First-principles data

Hg4ZnTe5 in R3m; PET-OMat-S+D3(BJ) (machine-learned potential); formation energy from the elements: -0.1 eV/atom
Ga4AlSb2As3 in #8; DFT-PBE; formation energy from the elements: -0.3 eV/atom